Computed values

interstitial H near the interface of SiO2 on relaxed Si0.25Ge0.75(001), 5.7 Å from interface 2 in a-SiO₂, bonded to 1 O for q = +1 and to 1 Si for q = -1 by HISS (remark: one site in one model; one charge is only metastable; its depth differs with its charge; the same calculation in HSE06 missed its lab check) -> ε(0/-1) − E_VBM, Si₀.₂₅Ge₀.₇₅ -0.20 eV